Simulation summary

Crystal & Case & Functional & Remark & lg A at 900 °C (prefactor A in s⁻¹, incl. ZPVE contribution) \\
\hline
phosphorus-doped oxide (PSG) with 1 P per 8 Si (Si$_{32}$P$_{4}$O$_{74}$ cell) & reaction Si-O + HF → Si-F + H-O of one molecule with one Si-O bond, for one 1.63 Å Si–O bond selected for low product energy, attacked Si coordinated by 4 O, leaving O by 2 Si, Si–O–Si angle 156° & transition-state theory on r²SCAN+rVV10 & not checked against measurements; the glass is a bond-switching model; no tunnelling or back reaction & 12.9 \\